We ran DFT-HSE06 on AuCu5Sn2 (space group Pmm2) and found that its DOS within ~0.2 eV of E_F is 0.209 states/eV per atom.